Simulation summary

a collision-limit estimate on r2SCAN-D4//PBE0-D3(BJ) predicts that the gas-phase reaction SiH3(Me-amd) → SiH2(Me-amd) + H (Me-amd: N,N'-dimethylacetamidinato) (remark: not checked against measurements) has a log10 of an upper bound on the high-pressure rate constant in s⁻¹ (200 °C) of -22.3, a log10 of an upper bound on the high-pressure rate constant in s⁻¹ (300 °C) of -15.4 and a log10 of an upper bound on the high-pressure rate constant in s⁻¹ (400 °C) of -10.5.

a collision-limit estimate on ωB97M-V//PBE0-D3(BJ) predicts that the gas-phase reaction Ga(dmae)3 → Ga(dmae)2 + dmae (dmae: 2-dimethylaminoethoxo) (remark: not checked against measurements) has a log10 of an upper bound on the high-pressure rate constant in s⁻¹ (200 °C) of -23.7, a log10 of an upper bound on the high-pressure rate constant in s⁻¹ (300 °C) of -15.8 and a log10 of an upper bound on the high-pressure rate constant in s⁻¹ (400 °C) of -10.3.

a collision-limit estimate on CCSD(T)//PBE0-D3(BJ) gives the gas-phase reaction AsPh3 → AsPh2 + Ph (remark: not checked against measurements) a log10 of an upper bound on the high-pressure rate constant in s⁻¹ (200 °C) of -13.9, a log10 of an upper bound on the high-pressure rate constant in s⁻¹ (300 °C) of -7.9 and a log10 of an upper bound on the high-pressure rate constant in s⁻¹ (400 °C) of -3.6.

a collision-limit estimate on CCSD(T)//PBE0-D3(BJ) predicts that the gas-phase reaction HfCl3(NH2) → HfCl2(NH2) + Cl (remark: not checked against measurements) has a log10 of an upper bound on the high-pressure rate constant in s⁻¹ (200 °C) of -39.3, a log10 of an upper bound on the high-pressure rate constant in s⁻¹ (300 °C) of -29.6 and a log10 of an upper bound on the high-pressure rate constant in s⁻¹ (400 °C) of -22.8.

a collision-limit estimate on ωB97M(2)//PBE0-D3(BJ) predicts that the gas-phase reaction Cr(PF3)4 → Cr(PF3)3 + PF3 (remark: not checked against measurements; far from the other functionals; a ground state's spin is unsure) has a log10 of an upper bound on the high-pressure rate constant in s⁻¹ (200 °C) of -4.4, a log10 of an upper bound on the high-pressure rate constant in s⁻¹ (300 °C) of 0.1 and a log10 of an upper bound on the high-pressure rate constant in s⁻¹ (400 °C) of 3.3.

a collision-limit estimate on PBE0-D3(BJ) predicts that the gas-phase reaction ZrCl3(O2CH) → ZrCl3 + O2CH (remark: not checked against measurements) has a log10 of an upper bound on the high-pressure rate constant in s⁻¹ (200 °C) of -34.7, a log10 of an upper bound on the high-pressure rate constant in s⁻¹ (300 °C) of -25.3 and a log10 of an upper bound on the high-pressure rate constant in s⁻¹ (400 °C) of -18.8.

a collision-limit estimate on PBE0-D3(BJ) gives the gas-phase reaction LaBr2 → LaBr + Br (remark: not checked against measurements; a ground state's spin is unsure) a log10 of an upper bound on the high-pressure rate constant in s⁻¹ (200 °C) of -33.9, a log10 of an upper bound on the high-pressure rate constant in s⁻¹ (300 °C) of -25.3 and a log10 of an upper bound on the high-pressure rate constant in s⁻¹ (400 °C) of -19.3.

a collision-limit estimate on CCSD(T)//PBE0-D3(BJ) gives the gas-phase reaction Sb(tBu)Cl2 → SbCl2 + tBu (remark: not checked against measurements) a log10 of an upper bound on the high-pressure rate constant in s⁻¹ (200 °C) of -5.3, a log10 of an upper bound on the high-pressure rate constant in s⁻¹ (300 °C) of -0.9 and a log10 of an upper bound on the high-pressure rate constant in s⁻¹ (400 °C) of 2.2.

a collision-limit estimate on r2SCAN-D4//PBE0-D3(BJ) gives the gas-phase reaction CH3I → CH2I + H (remark: not checked against measurements) a log10 of an upper bound on the high-pressure rate constant in s⁻¹ (200 °C) of -26.9, a log10 of an upper bound on the high-pressure rate constant in s⁻¹ (300 °C) of -19.2 and a log10 of an upper bound on the high-pressure rate constant in s⁻¹ (400 °C) of -13.7.

a collision-limit estimate on CCSD(T)//PBE0-D3(BJ) predicts that the gas-phase reaction IrCp(CO)(SMe2) → IrCp(SMe2) + CO (remark: not checked against measurements; a ground state's spin is unsure) has a log10 of an upper bound on the high-pressure rate constant in s⁻¹ (200 °C) of -11.5, a log10 of an upper bound on the high-pressure rate constant in s⁻¹ (300 °C) of -6.2 and a log10 of an upper bound on the high-pressure rate constant in s⁻¹ (400 °C) of -2.5.

a collision-limit estimate on r2SCAN-D4//PBE0-D3(BJ) gives the gas-phase reaction In(OtBu) → In + OtBu (remark: not checked against measurements; spin-orbit coupling is treated only roughly) a log10 of an upper bound on the high-pressure rate constant in s⁻¹ (200 °C) of -20.4, a log10 of an upper bound on the high-pressure rate constant in s⁻¹ (300 °C) of -14.0 and a log10 of an upper bound on the high-pressure rate constant in s⁻¹ (400 °C) of -9.5.

a collision-limit estimate on PBE0-D3(BJ) gives the gas-phase reaction Ge(dmamp)2 → Ge(dmamp) + dmamp (dmamp: 1-dimethylamino-2-methyl-2-propoxo) (remark: not checked against measurements) a log10 of an upper bound on the high-pressure rate constant in s⁻¹ (200 °C) of -19.1, a log10 of an upper bound on the high-pressure rate constant in s⁻¹ (300 °C) of -12.0 and a log10 of an upper bound on the high-pressure rate constant in s⁻¹ (400 °C) of -7.0.

a collision-limit estimate on PBE0-D3(BJ) predicts that the gas-phase reaction LuI3 → LuI2 + I (remark: not checked against measurements) has a log10 of an upper bound on the high-pressure rate constant in s⁻¹ (200 °C) of -23.0, a log10 of an upper bound on the high-pressure rate constant in s⁻¹ (300 °C) of -16.0 and a log10 of an upper bound on the high-pressure rate constant in s⁻¹ (400 °C) of -11.1.

a collision-limit estimate on ωB97M(2)//PBE0-D3(BJ) gives the gas-phase reaction Ru(allyl)2(CO)2 → Ru(allyl)2(CO) + CO (remark: not checked against measurements) a log10 of an upper bound on the high-pressure rate constant in s⁻¹ (200 °C) of -0.1, a log10 of an upper bound on the high-pressure rate constant in s⁻¹ (300 °C) of 3.1 and a log10 of an upper bound on the high-pressure rate constant in s⁻¹ (400 °C) of 5.3.

a collision-limit estimate on CCSD(T)//PBE0-D3(BJ) gives the gas-phase reaction YCl3(C2H4) → YCl3 + C2H4 (remark: not checked against measurements) a log10 of an upper bound on the high-pressure rate constant in s⁻¹ (200 °C) of 7.9, a log10 of an upper bound on the high-pressure rate constant in s⁻¹ (300 °C) of 9.5 and a log10 of an upper bound on the high-pressure rate constant in s⁻¹ (400 °C) of 10.5.

a collision-limit estimate on PBE0-D3(BJ) predicts that the gas-phase reaction GeMe2(NH2)2 → GeMe(NH2)2 + Me (remark: not checked against measurements) has a log10 of an upper bound on the high-pressure rate constant in s⁻¹ (200 °C) of -15.7, a log10 of an upper bound on the high-pressure rate constant in s⁻¹ (300 °C) of -9.7 and a log10 of an upper bound on the high-pressure rate constant in s⁻¹ (400 °C) of -5.4.